Simulation summary

Compound & Functional & Remark & Surface migration energy by the hopping mechanism, easiest direction [eV] \\
\hline
a single Mo adatom on Zr(0001) & DFT-PBEsol & the same calculation in r2SCAN+rVV10 missed its lab check on barriers; a lower route may have been missed; functionals disagree on its spin & 0.416 \\